Simulation summary

Task: estimate the HSE06 result for a chemically disordered alloy of Ba0.969Ru0.031O (Fm-3m).
Answer: computed band gap 1.63 eV

Task: estimate the HSE06 result for F_Te in monoclinic Cu2HfTe3 (C2/m) (site 4i at 0.42 0 0.64).
Answer: (+1/0) level relative to the valence band maximum 0.49 eV and (+1/0) level's depth below the conduction band minimum 0.06 eV